orthorhombic potassium tetrafluoroindate in Pnma, no. 62 | r²SCAN | Bader volume averaged over K sites 19.8 Å^3 | Bader volume averaged over In sites 11.2 Å^3 | Bader volume averaged over F sites 16.5 Å^3
cubic C1 La6 N1 Sn2 in Fm-3m, no. 225 | r²SCAN | Bader volume averaged over La sites 24.8 Å^3 | Bader volume averaged over Sn sites 47.0 Å^3 | Bader volume averaged over C sites 17.6 Å^3 | Bader volume averaged over N sites 15.2 Å^3
monoclinic Au1 Ba1 Li1 S2 in P2/c, no. 13 | r2SCAN+rVV10 | Bader volume averaged over Li sites 3.9 Å^3 | Bader volume averaged over Ba sites 26.6 Å^3 | Bader volume averaged over Au sites 28.8 Å^3 | Bader volume averaged over S sites 30.8 Å^3
rhombohedral potassium tetraselenoantimonate in R3c, no. 161 | r2SCAN+rVV10 | Bader volume averaged over K sites 22.0 Å^3 | Bader volume averaged over Sb sites 21.9 Å^3 | Bader volume averaged over Se sites 40.8 Å^3
orthorhombic Br3 Cl4 Pb2 Rb3 in Imm2, no. 44 | r2SCAN+rVV10 | Bader volume averaged over Rb sites 31.2 Å^3 | Bader volume averaged over Pb sites 24.2 Å^3 | Bader volume averaged over Br sites 41.9 Å^3 | Bader volume averaged over Cl sites 37.5 Å^3
Ac3N2Cl3 in Cmcm | r2SCAN+rVV10 | Bader volume averaged over Ac sites 24.4 Å^3 | Bader volume averaged over N sites 17.2 Å^3 | Bader volume averaged over Cl sites 29.3 Å^3
TaW3 in R-3m | r²SCAN | Bader volume averaged over Ta sites 14.3 Å^3 | Bader volume averaged over W sites 17.0 Å^3
Na2TbTmSe4 in P2/m | r2SCAN+rVV10 | Bader volume averaged over Na sites 9.4 Å^3 | Bader volume averaged over Tb sites 16.6 Å^3 | Bader volume averaged over Tm sites 15.1 Å^3 | Bader volume averaged over Se sites 37.0 Å^3
rhombohedral Al2 Au4 Mg1 Mn1 in R-3m, no. 166 | r²SCAN | Bader volume averaged over Mg sites 5.3 Å^3 | Bader volume averaged over Mn sites 10.9 Å^3 | Bader volume averaged over Au sites 24.6 Å^3 | Bader volume averaged over Al sites 8.1 Å^3
rhombohedral Ag2 Ga7 La3 in R-3m, no. 166 | r²SCAN | Bader volume averaged over La sites 23.1 Å^3 | Bader volume averaged over Ag sites 20.3 Å^3 | Bader volume averaged over Ga sites 19.7 Å^3
trigonal As2 Cd2 Pb1 in P-3m1, no. 164 | r2SCAN+rVV10 | Bader volume averaged over Cd sites 21.5 Å^3 | Bader volume averaged over Pb sites 25.8 Å^3 | Bader volume averaged over As sites 28.1 Å^3
monoclinic C17H19NO3 in P2_1, no. 4 | r2SCAN+rVV10 | Bader volume averaged over C sites 9.8 Å^3 | Bader volume averaged over H sites 6.1 Å^3 | Bader volume averaged over O sites 16.2 Å^3 | Bader volume averaged over N sites 13.3 Å^3
monoclinic I4 In2 Sr1 in C2/m, no. 12 | r2SCAN+rVV10 | Bader volume averaged over Sr sites 20.3 Å^3 | Bader volume averaged over In sites 31.1 Å^3 | Bader volume averaged over I sites 52.4 Å^3
Ca4ZrTi3Si4O20 in P-1 | r²SCAN | Bader volume averaged over Ca sites 12.0 Å^3 | Bader volume averaged over Zr sites 9.8 Å^3 | Bader volume averaged over Ti sites 6.8 Å^3 | Bader volume averaged over Si sites 2.8 Å^3 | Bader volume averaged over O sites 14.4 Å^3
cubic Ir1 La1 P1 in P2_13, no. 198 | r²SCAN | Bader volume averaged over La sites 21.4 Å^3 | Bader volume averaged over Ir sites 24.0 Å^3 | Bader volume averaged over P sites 17.4 Å^3
orthorhombic Ba3 Fe1 S5 in Pnma, no. 62 | r2SCAN+rVV10 | Bader volume averaged over Ba sites 26.1 Å^3 | Bader volume averaged over Fe sites 10.9 Å^3 | Bader volume averaged over S sites 30.3 Å^3
monoclinic Ba5 Co4 Mn1 O14 in P2_1, no. 4 | r2SCAN+U | Bader volume averaged over Ba sites 22.1 Å^3 | Bader volume averaged over Co sites 8.0 Å^3 | Bader volume averaged over Mn sites 6.7 Å^3 | Bader volume averaged over O sites 13.1 Å^3
Y2IrGe2 in C2/m | r²SCAN | Bader volume averaged over Y sites 15.8 Å^3 | Bader volume averaged over Ir sites 25.7 Å^3 | Bader volume averaged over Ge sites 23.1 Å^3
Cs5AgBi2 in R-3m | r2SCAN+rVV10 | Bader volume averaged over Cs sites 42.5 Å^3 | Bader volume averaged over Ag sites 35.1 Å^3 | Bader volume averaged over Bi sites 62.9 Å^3
trigonal Al1 Cu1 Hf1 Ni1 in P-3m1, no. 164 | r²SCAN | Bader volume averaged over Hf sites 13.8 Å^3 | Bader volume averaged over Ni sites 18.1 Å^3 | Bader volume averaged over Cu sites 17.9 Å^3 | Bader volume averaged over Al sites 8.5 Å^3
tetragonal Ni1 O4 Rh1 in I4_1md, no. 109 | r2SCAN+U | Bader volume averaged over Ni sites 7.4 Å^3 | Bader volume averaged over Rh sites 10.0 Å^3 | Bader volume averaged over O sites 10.4 Å^3
orthorhombic Cu4 Ga4 Mg3 in Immm, no. 71 | r²SCAN | Bader volume averaged over Mg sites 6.7 Å^3 | Bader volume averaged over Cu sites 20.2 Å^3 | Bader volume averaged over Ga sites 18.8 Å^3
rhombohedral Bi1 Na1 Se2 in R-3m, no. 166 | r2SCAN+rVV10 | Bader volume averaged over Na sites 9.7 Å^3 | Bader volume averaged over Bi sites 23.4 Å^3 | Bader volume averaged over Se sites 36.3 Å^3
monoclinic Ag2 Ga2 Mg5 in C2/m, no. 12 | r²SCAN | Bader volume averaged over Mg sites 7.7 Å^3 | Bader volume averaged over Ag sites 36.4 Å^3 | Bader volume averaged over Ga sites 31.3 Å^3